DFT results

crystal, case, functional, result
aqueous [As(C4H3O6)(OH)3]⁻, "octahedral, singlet, ligand bound by 2 alcohol O and 1 carboxyl O, protonated at carboxyl O; ligand, in any protonation state: L-tartrate", ωB97M-V/SMD//B3LYP-D4 with no outer waters, IAO partial charge of As 2.06 e; intrinsic atomic orbital charge on the L-tartrate ligand -1.74 e; average net charge per OH⁻ ligand from IAO population analysis -0.44 e; highest IAO charge on any H atom 0.413 e
aqueous [As(OH)3], "trigonal pyramidal, singlet", ωB97M-V/SMD//B3LYP-D4 with no outer waters, IAO partial charge of As 1.37 e; average net charge per OH⁻ ligand from IAO population analysis -0.46 e; highest IAO charge on any H atom 0.409 e
aqueous [As(C6H4O2)(OH)], "trigonal pyramidal, singlet, ligand bound by 2 phenolic O; ligand, in any protonation state: catecholate", ωB97M-V/SMD//B3LYP-D4 with no outer waters, IAO partial charge of As 1.41 e; intrinsic atomic orbital charge on the catecholate ligand -0.98 e; IAO partial charge of the OH ligand -0.43 e; highest IAO charge on any H atom 0.417 e